Computed values

According to DD-PBE0 on HSE06 geometries, F on O's site next to In on Hf's site in monoclinic HfO2 (space group P21/c) (charge -1, spin 1/2, on the O site with 3 Hf at a mean 2.08 Å, about C1 symmetry, nucleus: Hf with 7 O at 2.06 to 2.24 Å, 4.01 Å from the atom with the most spin) (remark: this charge is never the stable one) has a net unpaired spin inside the atomic Voronoi polyhedron of 0.015 electrons.

At the PBEsol on HSE06 geometries level, Ni_Si in zincblende SiC (3C polytype, charge +1, spin 1/2, about C3v symmetry, nucleus: Si with 4 C at 1.87 to 1.89 Å, 3.13 Å from the atom with the most spin, mean of 3 alike) shows a net unpaired spin inside the atomic Voronoi polyhedron of 0.015 electrons.